Simulation summary

PET-MAD-S 1.6+D3(BJ) (machine-learned potential) run on CdCl2 in R-3m, sheet, 1 layer finished: energy of cleavage = 0.22 J m-2